First-principles data

Calculations on WMoSe2Te2 in P-6m2 with HSE06@PBE yield a calculated direct band gap of 0.980 eV.
Calculations on ZnTe in F-43m (-1.2% biaxial strain in the (001) plane) with DFT (PBE) yield a strain energy per atom of 1.775 meV atom⁻¹ and a direction-averaged in-plane stress σip (positive for tension) of -0.748 GPa.